First-principles data

When In2SbTe (P4/mmm) is calculated with MACE-MPA-0 (machine-learned potential), the bulk modulus is 47 GPa.
We ran mBEEF on P substituting for Si (site 4 of 8) in SnGeSi4 (Pm) (1 in 16) (remark: doubtful: it includes the strain energy of another functional's geometry) and found that its substitution energy is 0.56 eV.